* ordered Hf0.5Zr0.5O2 (Pmmn): HSE06 calculated minimum direct band gap 5.826 eV